crystal & symmetry & system & theory & calculated band gap [eV] \\
\hline
Pd8GaGe2 & Immm & (001) surface, 11.6 Å film & DFT-HSE06 & 0.00 \\